First-principles data

crystal & case & functional & remark & result \\
\hline
amorphous multicomponent oxide with In, Ga and Zn cations in a mole ratio of 1:1:2 & In atom (bonded to 6 O; 3.74 Å from the defect) at an O vacancy holding two H (charge +2; as one H on metal and a hydroxyl; the missing O was bonded to 1 In, 1 Ga and 2 Zn; nearest metals Zn at 2.0 Å, Zn at 2.0 Å, In at 2.2 Å, Ga at 2.4 Å and Zn at 3.4 Å) & LAK on r2SCAN geometries & such values missed their lab check, which had only other elements; a learned potential made the glass & ¹¹⁵In NMR quadrupolar coupling parameter C_Q 165 MHz \\
amorphous indium gallium oxide with an atomic In:Ga ratio of 1:1 & In atom (bonded to 5 O; 2.69 Å from the defect) at two interstitial H from a split H2 (charge 0; as one H on metal and a hydroxyl; the metals nearest to either H are In at 1.8 Å, Ga at 2.3 Å, In at 2.7 Å, In at 2.7 Å and In at 2.8 Å) & r2SCAN & such values missed their lab check, which had only other elements; a learned potential made the glass & ¹¹⁵In NMR quadrupolar coupling parameter C_Q 269 MHz; asymmetry parameter of the nuclear quadrupole interaction 0.43 \\
amorphous indium zinc oxide with an atomic In:Zn ratio of 1:1 & In atom (bonded to 4 O and 2 H; to 6 O without the defect; 1.86 Å from the defect) at an O vacancy holding two H (charge 0; as two H on metals; the missing O was bonded to 3 In and 1 Zn; nearest metals Zn at 1.9 Å, In at 2.1 Å, In at 2.2 Å, In at 2.8 Å and In at 3.0 Å) & r2SCAN & such values missed their lab check, which had only other elements; a learned potential made the glass & ¹¹⁵In NMR quadrupolar coupling parameter C_Q 225 MHz; asymmetry parameter of the nuclear quadrupole interaction 0.85 \\
amorphous indium zinc oxide with an atomic In:Zn ratio of 5:1 & In atom (with a share of the trapped electrons; neighbours O at 2.20, 2.24, 2.25 and 2.26 Å; nearest metal In at 2.98 Å; 2.81 Å from the defect) at interstitial H (charge -1; as a hydroxyl; nearest metals Zn at 2.5 Å, Zn at 2.7 Å, In at 2.8 Å, In at 2.8 Å and In at 2.9 Å) & r2SCAN & such values missed their lab check, which had only other elements; a learned potential made the glass; it may ionize in a larger cell; metals trap two of the electrons, and in HSE06 such forms are almost never as stable as charge +1 & ¹¹⁵In NMR quadrupolar coupling parameter C_Q 122 MHz; asymmetry parameter of the nuclear quadrupole interaction 0.89 \\